First-principles data

Q: What does PBEsol give for cubic AgLiNaAs [No. 216]?
A: The lowest Γ-point phonon frequency excluding acoustic modes (imaginary reported as negative) is 94.49 cm⁻¹.

Q: What does r2SCAN give for Au5Ag [Cmmm] (+1% uniaxial strain along [010], other dimensions held)?
A: The lowest Γ-point phonon frequency excluding acoustic modes (imaginary reported as negative) is 56.09 cm⁻¹.

Task: estimate the PET-OMat-S (machine-learned potential) result for orthorhombic SnGe4 [No. 74] (+1.2% equibiaxial strain in (100)).
Answer: lowest Γ-point phonon frequency excluding acoustic modes (imaginary reported as negative) 45.69 cm⁻¹

Task: estimate the HSE06 result for rhombohedral Ta4Ti [No. 166] (-2.4% equibiaxial strain in (0001)).
Answer: lowest Γ-point phonon frequency excluding acoustic modes (imaginary reported as negative) 83.04 cm⁻¹

Q: What does r2SCAN give for triclinic InAgCl3Br [No. 1]?
A: The lowest Γ-point phonon frequency excluding acoustic modes (imaginary reported as negative) is 26.00 cm⁻¹, the average electronic part of the relative permittivity is 2.989 and the n_avg (long-wavelength limit, mean over directions) is 1.729.

Q: What does PET-MAD-S 1.6 (machine-learned potential) give for NbAsS [Immm] (on the lattice of NbPS)?
A: The lowest Γ-point phonon frequency excluding acoustic modes (imaginary reported as negative) is 117.1 cm⁻¹.

Q: What does vdW-DF-cx give for AgCl3 [R-3m] (remark: doubtful: it relaxed to a cell whose proportions differ from the given one's by over 8%)?
A: The lowest Γ-point phonon frequency excluding acoustic modes (imaginary reported as negative) is 85.18 cm⁻¹.

Task: estimate the PBEsol result for trigonal Ge5C [No. 164].
Answer: lowest Γ-point phonon frequency excluding acoustic modes (imaginary reported as negative) 40.92 cm⁻¹

Q: What does PBEsol give for rhombohedral Al5P2As2Sb [No. 160]?
A: The lowest Γ-point phonon frequency excluding acoustic modes (imaginary reported as negative) is 43.76 cm⁻¹.

Q: What does PBEsol give for SrZrPd2 [P4/mmm] (-1.5% biaxial strain in the (001) plane)?
A: The lowest Γ-point phonon frequency excluding acoustic modes (imaginary reported as negative) is 69.22 cm⁻¹.

Q: What does r2SCAN+D3(BJ) give for trigonal MoV2S5Te [No. 156]?
A: The lowest Γ-point phonon frequency excluding acoustic modes (imaginary reported as negative) is 22.27 cm⁻¹.

Q: What does r2SCAN give for MgCdPb2As4 [I-4] (on the lattice of MgCdPb2P4)?
A: The lowest Γ-point phonon frequency excluding acoustic modes (imaginary reported as negative) is 22.72 cm⁻¹.

Q: What does r2SCAN give for Li4RaSb2 [R-3m]?
A: The lowest Γ-point phonon frequency excluding acoustic modes (imaginary reported as negative) is 60.37 cm⁻¹.

Q: What does r2SCAN+D4 give for rhombohedral CdSrS2O8 [No. 148]?
A: The lowest Γ-point phonon frequency excluding acoustic modes (imaginary reported as negative) is 81.70 cm⁻¹, the average electronic part of the relative permittivity is 2.828, the n_avg (long-wavelength limit, mean over directions) is 1.682 and the birefringence (n_e − n_o) is -0.013.

Q: What does rev-vdW-DF2 give for rhombohedral CuScSe2 [No. 166] (remark: doubtful: the pseudopotential, basis or grid may have caused an error)?
A: The lowest Γ-point phonon frequency excluding acoustic modes (imaginary reported as negative) is 93.76 cm⁻¹.

Task: estimate the PBEsol result for MoIrPt [I4mm].
Answer: lowest Γ-point phonon frequency excluding acoustic modes (imaginary reported as negative) 103.5 cm⁻¹, phonon-induced electrical resistivity parallel to the basal plane at 300 K 9.359 micro-ohm cm, c-axis ρ_e-ph at 300 K 40.07 micro-ohm cm, EPC constant λ 0.469 and electronic mean free path at T = 300 K 6.628 nm

Task: estimate the PET-OMAD-S (machine-learned potential) result for hexagonal NbYN2 [No. 194] (+4.5% biaxial strain in (0001), no Poisson relaxation).
Answer: lowest Γ-point phonon frequency excluding acoustic modes (imaginary reported as negative) 106.4 cm⁻¹

Task: estimate the EAM (force field) result for monoclinic Ni2Mo3 [No. 12].
Answer: lowest Γ-point phonon frequency excluding acoustic modes (imaginary reported as negative) 94.22 cm⁻¹

Task: estimate the PBEsol result for tetragonal MnV2 [No. 139] (-1.5% biaxial strain in (110), no Poisson relaxation).
Answer: lowest Γ-point phonon frequency excluding acoustic modes (imaginary reported as negative) 236.4 cm⁻¹

Q: What does r2SCAN give for Sr3Al2O6 [I4/mmm]?
A: The lowest Γ-point phonon frequency excluding acoustic modes (imaginary reported as negative) is 100.3 cm⁻¹, the average κ_L at 300 K is 8.779 W m-1 K-1, the 300 K lattice thermal conductivity (LTC) transverse to the c axis is 9.917 W m-1 K-1, the κ_L along the c axis at 300 K is 6.505 W m-1 K-1 and the directionally averaged lattice thermal conductivity at 300 K without isotope scattering is 8.808 W m-1 K-1.

Task: estimate the Stillinger-Weber (force field) result for trigonal Zn3HgSe2Te2 [No. 156].
Answer: lowest Γ-point phonon frequency excluding acoustic modes (imaginary reported as negative) 35.46 cm⁻¹

Task: estimate the SevenNet-l3i5 (machine-learned potential) result for rhombohedral SnMnO3 [No. 148] (in the MgSnO3 lattice).
Answer: lowest Γ-point phonon frequency excluding acoustic modes (imaginary reported as negative) 127.8 cm⁻¹

Q: What does r2SCAN give for Ni3PtAl4 [Pmmm] (on the lattice of Ru3PtAl4)?
A: The lowest Γ-point phonon frequency excluding acoustic modes (imaginary reported as negative) is 43.68 cm⁻¹.

Q: What does PET-OMat-S (machine-learned potential) give for trigonal Ni3Sr2 [No. 164]?
A: The lowest Γ-point phonon frequency excluding acoustic modes (imaginary reported as negative) is 56.73 cm⁻¹.